DFT results

Formula	Space group	Case	Functional	Remark	Result
a-In-Ga-O (cation ratio In:Ga = 1:5)	-	O atom (bonded to 3 Ga; 3.13 Å from the defect) at an O vacancy (charge 0; the missing O was bonded to 1 In and 2 Ga; nearest metals In at 1.5 Å, Ga at 1.8 Å, Ga at 2.5 Å, Ga at 3.4 Å and Ga at 3.7 Å)	r²SCAN	not checked against measurements; a learned potential made the glass; with the core hole its sign may differ	initial-state O 1s core-level shift (CLS) from the mean O binding energy in the defect-free film 0.23 eV; O 1s BE shift (initial state only, same atom, defective minus pristine) 0.02 eV
CsCl-type SrCd	-	r2SCAN-relaxed structure	PBEsol	-	ρ₀λ product (constant mean free path approximation) 15.0 ×10⁻¹⁶ Ω m²
clean NiSi(010) slab (Miller indices referred to the Pnma cell with b shortest)	-	surface Ni atom (bonded to 4 Si, and to Cl of the adsorbate; 0.2 Å above the adsorbate-free surface's top heavy atom) beside reacted WCl6 (split into Cl4W (on Ni and Si) and 2 × Cl (on Si)), coverage 0.89 × 10¹⁴ cm⁻²	RPBE ΔSCF on r2SCAN+rVV10 geometries	its lab check passed, but had no case like this; the thin slab distorts; the surface is metastable, as it has a lower form; other products may be lower	nickel 2p3/2 core-electron binding energy shift (ΔCEBE) from the same level in the substrate -0.82 eV
the reaction RuCl2(CO)3(g) + 2/3 SiH3CH3(g) → Ru(s) + 2/3 SiCl3CH3(g) + 3 CO(g) + H2(g)	-	-	r2SCAN+rVV10//rev-vdW-DF2	this method missed its lab check, putting depositions too far uphill	ΔE_el for the reaction 0.60 eV; free energy of reaction, ΔG_r, at 200 °C and a partial pressure of 1 bar for each gas -1.42 eV; free energy of reaction, ΔG_r, at 300 °C and a partial pressure of 1 bar for each gas -1.80 eV; free energy of reaction, ΔG_r, at 400 °C and a partial pressure of 1 bar for each gas -2.18 eV
gas-phase ion-pair formation e⁻ + BMe(OH) → B(OH)⁺ + CH3⁻ + e⁻	-	-	CCSD(T)//ωB97X-D3(BJ)	not checked against measurements	thermochemical threshold at 0 K 11.96 eV
H-terminated Si(001)-(2×1) except at the reaction site	-	reaction Ge2H6(g) → Ge2H5* + H* (dissociative adsorption; Ge2H5 goes to the Ge atom and H to the Si atom) at the two atoms of one dimer (bare Si and bare Ge), 2.36 nm² surface cell	HSE06-D3(BJ)//r2SCAN+rVV10	r2SCAN+rVV10 missed its lab check on barriers	activation energy from the adsorbed state 0.32 eV; energy of the transition state above the separated reactants -0.39 eV; reverse barrier 2.21 eV; ΔE‡_overall, largest rise from any state to a subsequent one 0.32 eV
neutral C atom interacting with a neutral Na atom in vacuum	-	lowest-energy state found, separate α and β spatial orbitals	scalar-relativistic r2SCAN	-	2M_S at R = 0.07 Å 1; 2M_S at R = 0.1 Å 1; 2M_S at R = 0.125 Å 1; 2M_S at R = 0.15 Å 1; 2M_S at R = 0.2 Å 1; 2M_S at R = 0.25 Å 3
wurtzite GaN with Lu on 41.7% of the cation sites	-	stress-free, one quasi-random Ga28Lu20N48 cell, single domain	LDA	not checked against measurements	piezoelectric stress constant e33 1.90 C/m2; piezoelectric stress constant e31 -0.58 C/m2; piezoelectric stress constant e15 -0.28 C/m2; effective thin-film piezoelectric coefficient e31,f -1.80 C/m2
CsCl-type RuSi	Pm-3m	r2SCAN-relaxed structure	PBEsol + Boltzmann transport with a constant relaxation time	the same calculation in r2SCAN missed its lab check on Hall coefficients for a constant mean free path; the mean Hall coefficient's sign depends on the scattering that is assumed	initial slope dρ_H/dB of the ordinary Hall resistivity at 295 K (negative if electron-like) -1.34 ×10⁻¹⁰ m³/C
Al–ligand bond scission on Al-terminated Al3Ta(110) (Al(CH3CH(CH2)CH3)Br2* → AlBr2* + CH3CH(CH2)CH3*)	-	-	RPBE//rev-vdW-DF2	-	intrinsic activation energy of the surface step, from the adsorbed reactant 0.50 eV; TS energy vs. gas-phase reactant -0.48 eV
bare amorphous InGaZnO4	-	C atom (bonded to 3 H and Al; C-Al 2.03 Å) of intact adsorbed AlMe3, coverage 0.86 per nm²	r2SCAN+rVV10	one small patch, and a learned potential made the glass; at best metastable, as a reacted form is lower	smallest bonded C–H distance 1.09 Å; largest bonded C–H distance 1.10 Å; vertical distance above the highest heavy atom of the adsorbate-free surface 0.5 Å
disordered RuO2 on Ru(0001) with an OH density of 3.8 nm⁻² (ruthenium native-oxide model)	-	reaction SiMe2(NMe2)2 → SiMe2(NMe2)* + NMe2* (SiMe2(NMe2)2 = bis(dimethylamino)dimethylsilane), 1.57 nm² supercell	optB88-vdW//r2SCAN+rVV10	r2SCAN+rVV10 missed its lab check on barriers; its electronic state is in doubt; one patch of a glass that a learned potential made	saddle-point energy relative to the isolated reactants -0.39 eV
O_i in the W(110)-electrode/amorphous HfO2/W(110)-electrode stack with 6.2 nm⁻² of excess O	-	at interface 2, 1.4 Å away from the last atomic plane of the electrode, 8.8×10¹³ cm⁻²	PBEsol	one site in one model; only its sign was checked against measurements	Δφ_bn (positive if EWF rises) 0.00 eV
amorphous InGaZnO_x (In/Ga/Zn molar ratio 2/3/1)	-	O atom (bonded to 1 In and 2 Ga; 2.86 Å from the defect) at an O vacancy holding one H (charge +1; as H on metal; the missing O was bonded to 2 In, 1 Ga and 1 Zn; nearest metals Ga at 1.8 Å, In at 2.1 Å, Zn at 2.5 Å, In at 2.5 Å and In at 3.6 Å)	r²SCAN	such values missed their lab check; a learned potential made the glass	¹⁷O quadrupole coupling constant (C_Q) 4.41 MHz; quadrupolar asymmetry parameter η_Q 0.46
a shorted capacitor of polar (Pca21) Hf0.5Zr0.5O2 (001) between Ti-ended TiN(111) electrodes	-	8 cation planes thick, ordered alloy, rock-salt TiN strained to fit the film, abrupt single-domain model, polarization counted from cubic fluorite, with 1 O added for each outermost cation at its top interface, polarized toward the top interface	PBEsol on r2SCAN+rVV10 geometries	the same calculation in HSE06 missed its lab check; a band edge is near the Fermi level in r2SCAN+rVV10, so carriers may spill into the film	φ_Bn at the interface where P points from the electrode into the film 0.72 eV; electron barrier Φ_e at the interface with positive bound polarization charge 0.24 eV; depth of the valence-band maximum below the electrode Fermi level (P away from the interface) 3.32 eV; hole injection barrier at the electrode to which the polarization points 3.80 eV
HfO2(-111) (monoclinic, clean surface)	-	ordered monolayer of the carboxylic acid C9H18O2 (R-COOH → RCOO* + H*, R = octyl, H* on a surface anion), 2.29 molecules/nm², 1 per cell	rev-vdW-DF2	not checked against measurements	ΔE_rxn per molecule (vs uncoated surface + gas, negative if favourable) -3.15 eV; monolayer formation energy per unit area from the uncoated surface and the gas (negative if favourable) -7.2 eV/nm²